| formula | space group | measured | theory | remark | TO phonon at Γ [cm⁻¹] |
|---|---|---|---|---|---|
| zinc-blende InP | F4̄3m, No. 216 | zone-centre TO phonon = 9.11 THz (cubic) | optB88-vdW | - | 286 |
| 2H-WSe2 | P63/mmc | - | r²SCAN+rVV10 | the highest polar mode's | 308 |